{"formula": "wurtzite GaN", "sg": "P63mc", "case": "Tc on Ga's site, charge +2, spin 1, about C3v symmetry, nucleus: Ga with 4 N at 1.94 to 1.95 Å, 5.24 Å from the atom with the most spin", "xc": "DD-PBE0 on HSE06 geometries", "remark": "the isotropic part lacks core polarization", "isotropic hf interaction constant a of ⁶⁹Ga [MHz]": -1.06, "⁶⁹Ga anisotropic hyperfine parameter b (A∥ = a + 2b) [MHz]": 0.14}
{"formula": "monoclinic gallium oxide", "case": "Be-on-Ga substitution complexed with a Ge-on-Ga substitution (Be_Ga–Ge_Ga), charge +1, spin 1/2, on the Ga site with 4 O at a mean 1.84 Å and the Ga site with 4 O at a mean 1.84 Å, about C1 symmetry, nucleus: Ga with 6 O at 1.91 to 2.12 Å, 2.12 Å from the atom with the most spin", "xc": "HSE06", "remark": "the isotropic part lacks core polarization", "isotropic hf interaction constant a of ⁶⁹Ga [MHz]": -43.4, "⁶⁹Ga anisotropic hyperfine parameter b (A∥ = a + 2b) [MHz]": -0.72}